crystal & space group & method & atomic volume [Å^3/atom] \\
\hline
Cu1 O4 V2 & Fd-3m, no. 227 & r2SCAN & 10.3 \\